DFT results

When Tl2Pd3Se4 (Fmmm) is calculated with r²SCAN, the electron band mass is 0.28 m_0. When GaAl2As2Sb (#44) is calculated with r²SCAN+D3(BJ)-ATM, the electron band mass is 0.35 m_0. When HfGeO4 (I41/amd) is calculated with LDA, the electron band mass is 0.46 m_0. We ran r²SCAN+rVV10 on Mo4TeS7 (#160) and found that its electron band mass is 0.70 m_0. We ran GGA-PBEsol on Cs3RbBr4F4 (#38) and found that its electron band mass is 1.23 m_0. When RbTlIn2Cl4 (P2/m) is calculated with LDA (remark: doubtful), the electron band mass is 0.37 m_0. We ran WC on BaAl2O4 (P21/m) and found that its electron band mass is 1.22 m_0. We ran LDA+U on ScNaNbVO7 (#1) (remark: doubtful) and found that its electron band mass is 3.01 m_0. When HfTi2SiO8 (#35) is calculated with HISS+SOC, the electron band mass is 1.17 m_0. When Ga4NbVP2O16 (#82) is calculated with r²SCAN (remark: doubtful), the electron band mass is 7.44 m_0. When Y4N2STe2 (#12) is calculated with r²SCAN, the electron band mass is 0.63 m_0. We ran r²SCAN on BaCa4Te2Se3 (#8) (remark: doubtful) and found that its electron band mass is 0.40 m_0.